compound  space group  functional  result
La2(HPO3)3·2H2O  P-1, triclinic  DFT (r2SCAN)  electron effective mass mn* (density of states) 22 m0; effective conduction band density of states (300 K) 2.6e+21 cm^-3; energy separation between the two lowest conduction bands 0.00 eV; effective mass (holes) 13 m0; hole density-of-states effective mass 14 m0; VB effective density of states at 300 K 1.3e+21 cm^-3
ordered Ba3In0.5Al0.5  I4/mmm, tetragonal  DFT (r2SCAN)  normalized volume derivative of the magnetic moment, (V/M)(dM/dV) 0.06; bulk modulus 12.5 GPa
ZnTlAsO4  P21, monoclinic  DFT (r2SCAN)  average Tl Bader charge 0.83 e; average Zn Bader charge 1.37 e; average As Bader charge 2.81 e; average O Bader charge -1.25 e
C14H14IN3O3S  P-1, triclinic  r2SCAN+rVV10  shortest C–H bond length 1.08 angstrom; shortest C–O bond length 1.22 angstrom; shortest C–N bond length 1.34 angstrom; shortest C–C bond length 1.37 angstrom; shortest O–S bond length 1.44 angstrom; shortest N–I bond length 2.23 angstrom
Au2LaSb  Pmmn, orthorhombic  DFT (r2SCAN)  imaginary part of the interband dielectric function at 0.5 eV 48; imaginary part of the interband dielectric function at 0.75 eV 46; imaginary part of the interband dielectric function at 1 eV 42; imaginary part of the interband dielectric function at 1.25 eV 30; imaginary part of the interband dielectric function at 1.5 eV 22; imaginary part of the interband dielectric function at 2 eV 15
AgCu7  Fm-3m, cubic  DFT (r2SCAN)  imaginary part of the interband dielectric function at 3 eV 6.4; imaginary part of the interband dielectric function at 5 eV 6.4
Pu2KBr6  P-31m, trigonal  r2SCAN+U  magnetic moment per atom 1.22 μB per atom
Rh2Y3Ge3  Cmcm, orthorhombic  DFT (r2SCAN)  ΔEf -1.03 eV per atom
GaPd8Te2  Immm, orthorhombic  DFT (r2SCAN)  number of electrons in occupied 5s states per Te atom 1.7; band center ε_5s − EF of occupied Te states -12.88 eV; number of electrons in occupied 5p states per Te atom 4.0; band center ε_5p − EF of occupied Te states -5.17 eV
GaPd2Mg6  Immm, orthorhombic  DFT (r2SCAN)  optical absorption per unit volume of a small spherical particle in water between 400 and 700 nm 16 μm²/μm³; optical absorption per unit volume of a small spherical particle in water between 700 and 1350 nm 2.5 μm²/μm³
PtScP  P-62m, hexagonal  hybrid DFT (HSE06)  calculated band gap 0.00 eV
MgRuSi  I4mm  DFT (r2SCAN)  principal EFG component Vzz at the Mg site -1.05 ×10²¹ V/m²; electric field gradient asymmetry η at the magnesium nucleus 0.00; Mg quadrupolar coupling magnitude 5.03 MHz; highest nuclear quadrupole resonance frequency of magnesium 1.51 MHz; principal EFG component Vzz at the Ru site -1.88 ×10²¹ V/m²; electric field gradient asymmetry η at the ruthenium nucleus 0.00
MoNaF6  C2/m, monoclinic  hybrid DFT (HSE06)  calculated min. direct gap 2.24 eV
BaSb2F12  P-1, triclinic  r2SCAN + spin-orbit coupling  hole-band spin splitting 0.00 meV; α (VB spin splitting) 0.00 eV Å; spin splitting of the conduction band 0.00 meV; spin-splitting parameter α of the conduction band 0.00 eV Å
Au3CaGe  P4/nmm, tetragonal  DFT (r2SCAN)  spectral reflectance R(λ) at 450 nm 53 %; spectral reflectance R(λ) at 550 nm 62 %; spectral reflectance R(λ) at 633 nm 68 %; spectral reflectance R(λ) at 650 nm 68 %
Ni6LaAs4  P-6m2, hexagonal  DFT (r2SCAN)  resistivity × MFP, worst axis 23.6 ×10⁻¹⁶ Ω m²